Computed values

Li4MoCrO8 (Amm2); MACE-MPA-0 (machine-learned potential); G_VRH: 16.40 GPa; polycrystalline Young's modulus (Hill): 44.23 GPa; polycrystalline Poisson's ratio ν (Hill average): 0.348; polycrystalline longitudinal sound velocity: 4.831 km s⁻¹; transverse wave speed c_T in a polycrystalline solid: 2.330 km s⁻¹; θ_D^el: 341.3 K